Simulation summary

Hg2Pb in Fd-3m
functional: PET-OMat-S (machine-learned potential)
formation energy from the elements: 0.07 eV per atom

MgFeTe2 in P3m1
functional: PET-OMat-S (machine-learned potential)
formation energy from the elements: -0.25 eV per atom

ZrTiV4Si12 in P2
functional: DFT (PBEsol)
formation energy from the elements: -0.58 eV per atom

GeSi₄C₄Sn in P3m1
functional: PET-MAD-S 1.6 (machine-learned potential)
formation energy from the elements: 0.24 eV per atom

SbB₃N₄ in Pmm2
functional: PET-OMat-S (machine-learned potential)
remark: doubtful: it includes the strain energy of another functional's geometry
formation energy from the elements: -0.04 eV per atom

La₂CoP₂Se in P6̄m2
functional: MACE-MPA-0 (machine-learned potential)
formation energy from the elements: -0.69 eV per atom

InB₆N₇ in Fmm2
functional: PET-OMat-S+D3(BJ) (machine-learned potential)
formation energy from the elements: -0.90 eV per atom

Sn₂LaTaO₆ in Pmm2
functional: SevenNet-0 (machine-learned potential)
formation energy from the elements: -2.27 eV per atom